Within rev-vdW-DF2, the reaction Al(Me-amd)(CH3)* → Al(CH3)* + Me-amd* on Al/Ru-terminated RuAl(110) (Me-amd: N,N'-dimethylacetamidinate) (remark: this method missed its lab check) is found to have an energy barrier for the surface reaction from the adsorbed initial state of 0.25 eV. the reaction Ir(cyclo[CCHCHCHCH])* → Ir* + cyclo[CCHCHCHCH]* on Si-terminated IrSi(011) (axes b < a < c) precovered with 15.3 Si per nm² (slab area 1.57 × 10⁻¹⁴ cm² per cell) was studied in RPBE//rev-vdW-DF2 (remark: an adsorbed state may be short-lived; the saddle has no imaginary mode on a rigid slab; the layer is metastable), where its energy barrier for the surface reaction from the adsorbed initial state equals 1.18 eV. Within optB88-vdW//rev-vdW-DF2, SiH4* → SiH3* + H* on Mo(321) precovered with 6.3 I/nm² (slab area 1.11 × 10⁻¹⁴ cm² per cell) (remark: the same calculation in rev-vdW-DF2 missed its lab check on clean surfaces' barriers; an adsorbed state may be short-lived; it may split as it lands) is found to have an energy barrier for the surface reaction from the adsorbed initial state of 0.02 eV. the reaction Cu(P(CH3)3)(acac)* → Cu(CH3C(O)CHC(CH2)O)(P(CH3)3)* + H* on Al-terminated θ-CuAl2(001) precovered with 5.5 C2H5 per nm² (1.83 nm² cell, acac: acetylacetonate) was studied in RPBE//rev-vdW-DF2 (remark: the surface itself rearranges; an adsorbed state may be short-lived; it may split as it lands; the layer rearranges into a higher form than its reference, and a lower one may exist; the reactant is unbound in this method, so this means little), where its energy barrier for the surface reaction from the adsorbed initial state equals 4.25 eV. the reaction WCl6* → WCl5* + Cl* on Si-terminated tetragonal WSi2(112) precovered with 18.5 W per nm² (1.24 nm² cell) was studied in RPBE//rev-vdW-DF2 (remark: an adsorbed state may be short-lived; it may split as it lands; the layer is metastable; only an estimate, as no saddle converged), where its energy barrier for the surface reaction from the adsorbed initial state equals 0.08 eV and its transition-state energy relative to the separately adsorbed products equals 4.27 eV. dissociation of adsorbed cyclo[CH(O)CHCHCH2CHCH] into cyclo[CH(O)CHCHCHCHCH]* and H* on Ir(100) was studied in r2SCAN+rVV10//rev-vdW-DF2 (remark: the same calculation in rev-vdW-DF2 missed its lab check), where its energy barrier for the surface reaction from the adsorbed initial state equals 0.65 eV. the reaction Al(CH3CH(CH2)CH3)2F* → Al(CH3CH(CH2)CH3)F* + CH3CH(CH2)CH3* on Al-terminated D023-ZrAl3(110) was studied in optB88-vdW//rev-vdW-DF2 (remark: the same calculation in rev-vdW-DF2 missed its lab check), where its energy barrier for the surface reaction from the adsorbed initial state equals 0.02 eV and its transition-state energy referenced to the vapor-phase reactant equals -1.80 eV. the reaction AlH2(N(CH3)3)* → AlH(N(CH3)3)* + H* on Al-terminated Ni2Al3(10-11) was studied in optB88-vdW//rev-vdW-DF2 (remark: the same calculation in rev-vdW-DF2 missed its lab check), where its energy barrier for the surface reaction from the adsorbed initial state equals 0.37 eV.